Ge2MoO6 in C2/c, (11-1) face, terminated by O over Ge by r2SCAN+U -> γ_surf 0.58 J/m²
SnCr2TeO8 in Cmmm, (010) face, terminated by 2 O over Cr2SnTeO4, from the bulk band edges by HSE06 -> conduction band minimum below the vacuum level 5.23 eV
CaSc2S3 in P-3m1, (10-11) surface, ending in S over Sc by r2SCAN -> vacuum work function 3.83 eV
berlinite-type boron phosphate, O and P on each other's sites, charge: 0 by r2SCAN (remark: ends as another defect, in which an exchanged atom lies far from the site that it was given) -> site-exchange energy for two neighboring atoms 14.20 eV
Zn2Sr2O2SeS in P3m1, point defect V_Zn, 1c site (2/3, 1/3, 0.26) by r2SCAN with HSE06 band edges -> no. of unpaired e⁻ (charge +2) 0.00, no. of unpaired e⁻ (charge 0) 0.00, no. of unpaired e⁻ (charge -1) 1, no. of unpaired e⁻ (charge -2) 0.00
HZO, point defect V_O^{0} (on the site with bonds of Hf 2.12, Zr 2.15, Hf 2.24, Zr 2.26 Å), ordered ferroelectric, q=0 by RPA+ on r2SCAN's orbitals (remark: this method missed its lab check) -> formation energy E_f for μ = ½E(isolated O2) 6.47 eV
Ag3RbS2 in C2/m, point defect N_S, 4i site at (0.48, 0, 0.77), under the growth conditions most favorable for the defect by r2SCAN with HSE06 band edges -> formation energy E_f of the defect with charge +1 for a Fermi level at the top of the valence band 4.45 eV, formation energy E_f of the defect with charge 0 for a Fermi level at the top of the valence band 4.33 eV, formation energy E_f of the defect with charge -1 for a Fermi level at the top of the valence band 5.30 eV
Cr2Se2IBr in Pmm2 by r2SCAN+rVV10 -> hull distance 11 meV/atom, cohesive energy per atom 3.48 eV/atom, theoretical density 5.09 g/cc, DFT+SOC formation energy -0.834 eV/atom
β′-ZnAg, (100) face, terminated by Ag over Zn by r2SCAN -> vacuum work function 4.17 eV
wurtzite beryllia, V_O-V_O associate by HSE06 (remark: v_O–v_O(-4) may not be converged) -> E_bind (V_O^{2-} + V_O^{2-} -> (V_O-V_O)^{4-}, positive = bound) 0.66 eV
cubic Y2O3 in Ia-3, Ge on Y's site by HSE06 -> (+/-) transition level above the valence band 3.65 eV, (+/-) transition level below the conduction band 2.01 eV
Ta0.25Hf0.75B2 in P6/mmm, random alloy by r2SCAN -> formation enthalpy -0.98 eV/atom
zincblende gallium(III) arsenide in F-43m, Si_Ga-O_As associate by r2SCAN (remark: the host may rearrange around O_As(-1)) -> E_bind (O_As^{-} + Si_Ga^{+} -> (O_As-Si_Ga)^{0}, positive = bound) 0.89 eV
MgNa6S4 in P63mc, point defect Al_Mg by HSE06 -> (+/0) donor level above the valence band 3.49 eV, (+/0) donor level below the conduction band 0.07 eV
HfKS2F in P21/m, point defect Nb_Hf by r2SCAN with HSE06 band edges -> photoluminescence linewidth at room temperature for recombination of a valence-band hole with the defect in charge state 0 0.46 eV
KSbO3-type Ru3Bi3O11, point defect V_O^{0}, lattice site 8e, (x, y, z) = (0.15, 0.15, 0.15), at the O-rich chemical potential by r2SCAN -> energy of formation with atoms fixed at their unrelaxed positions 3.64 eV
AlCuTeS in Cc, point defect F_S by r2SCAN with HSE06 band edges -> ZPL (e⁻ capture at q = 0) 1.31 eV, lattice reorganization energy λ (e⁻ capture, initial q = 0) 1.24 eV
(GdxY1−x)2WO6 (x = 0.25) in P212121, random alloy by r2SCAN -> formation enthalpy -3.29 eV/atom
CuBSeS in Cc, N on S's site, in the growth that favours it most by r2SCAN with HSE06 band edges -> formation energy with the Fermi level at midgap 2.02 eV
luzonite-type Ga3InN4, point defect Ce_In by r2SCAN with HSE06 band edges (remark: further charges may be stable) -> no. of unpaired e⁻ (charge +1) 0.00, no. of unpaired e⁻ (charge 0) 1
ZnAg2Mg in Fm-3m, (110) face, terminated by ZnAg2Mg over ZnAg2Mg by r2SCAN -> γ_surf 0.98 J/m²
MgCd2ZnTe4 in I-4, Cd vacancy, site 2c at 0 0.5 0.25 by HSE06 (remark: further charges may be stable) -> (2+/0) transition level above the valence band 0.34 eV, (2+/0) transition level below the conduction band 1.80 eV, (0/2-) transition level above the valence band 0.70 eV, (0/2-) transition level below the conduction band 1.44 eV
V2InO6 in P-1, (010) face, terminated by O over V, from the bulk band edges by r2SCAN+U -> conduction band minimum below the vacuum level 4.57 eV
Mg2TeS in P3m1, interstitial S by HSE06 (remark: further charges may be stable) -> (0/2-) transition level above the valence band 1.32 eV, (0/2-) transition level below the conduction band 1.08 eV